Computed values

With DFT (PBEsol), we obtain for KLiTe in P4/nmm, tetragonal (-1.5% (001) biaxial strain) a (001) out-of-plane strain of 1.403 %.
Calculations on a 2D sheet of HfPtS2Te2 (ΔL/L_0 = +3% along the in-plane direction orthogonal to a shortest lattice vector, other dimensions clamped) with DFT (PBEsol) (remark: doubtful) yield an E_vac − E_F of 4.50 eV.
Calculations on MnZnTe2 in P-6m2, hexagonal with MACE-MPA-0 (machine-learned potential) yield an elastic stiffness constant C44 of 12.40 GPa, a Poisson's ratio (Hill) of 0.384, a longitudinal wave velocity of the polycrystalline aggregate of 3.167 km s⁻¹, a polycrystalline transverse sound velocity of 1.376 km s⁻¹ and a Debye temperature (elastic) of 149.2 K.
Calculations on Ga3SbAs2 in P3m1, trigonal with PET-OMAD-S (machine-learned potential) yield a G_Hill of 34.05 GPa, a polycrystalline Young's modulus (Hill) of 85.05 GPa, an elastic stiffness constant C11 of 106.8 GPa, an elastic stiffness constant C12 of 33.12 GPa, an elastic stiffness constant C13 of 27.92 GPa and an elastic stiffness constant C33 of 116.8 GPa.
Calculations on RbMoRuAs2 in I-4m2, tetragonal (uniaxial strain ε = +0.8% along [110]) with PET-OMAD-S (machine-learned potential) yield a strain energy of 0.374 meV atom⁻¹ and a tension-positive uniaxial stress of 0.670 GPa.
Calculations on TaNbC2 in P-6m2, hexagonal (+1.6% (0001) biaxial strain) with DFT (PBE) yield a volume per atom of 13.6 Å³ per atom.
Calculations on alpha-silicon nitride (-2% (0001) biaxial strain) with GFN1-xTB (tight binding) yield an electron band mass of 1.03 m₀. Measurements on Si3N4 (amorphous) find an electron mass of 0.5 m_e (film, approximate value).
Calculations on Ta2CrN3 in P-62m, hexagonal with DFT (PBEsol) yield a volume per atom of 10.6 Å³ per atom.
Calculations on CoNi3SiGe3 in Pm, monoclinic with DFT (PBE) yield an average DOS within approximately ±0.2 eV of the Fermi level of 0.299 states/eV per atom.
Calculations on KBiO2 in R-3m, rhombohedral with DFT (LDA) yield a hole eff. mass (directional harmonic avg.) of 2.224 m₀.
Calculations on LaGaO3 (lanthanum gallate) in Imma, orthorhombic (under biaxial strain of +1.5% in the (010) plane, other dimensions fixed) with PET-MAD-S 1.6 (machine-learned potential) yield a strain energy of 6.701 meV atom⁻¹ and an avg. in-plane stress (+ = tension) of 5.863 GPa.
Calculations on In2NAs in P3m1, trigonal (at the lattice parameters of In2NP) with CHGNet 0.3.0 (machine-learned potential) (remark: without LO-TO splitting) yield a highest phonon wavenumber at q = 0 (without LO–TO splitting) of 336 cm^-1.